Calculated properties

| formula | system | method | remark | result |
|---|---|---|---|---|
| clean GaN(10-10) | N atom (bonded to H and 2 C, and to Ga of the surface; donating an H bond to N) of intact adsorbed HNMe2, surface concentration Γ = 1.01 nm⁻² | HSE06 ΔSCF on r²SCAN+rVV10 geometries | not checked against measurements | N 1s binding energy shift referenced to N bonded to H and 2 C in gaseous HNMe2 0.48 eV |
| 4H-silicon carbide | Pt at the Si position, 4H polytype, charge -1, spin 3/2, on the hexagonal site of Si, about C3v symmetry, nucleus: Si with 4 C at 1.84 to 1.90 Å, 3.11 Å from the atom with the most spin, mean of 3 alike | r²SCAN on HSE06 geometries | - | net spin within the atom's Voronoi cell 0.021 electrons |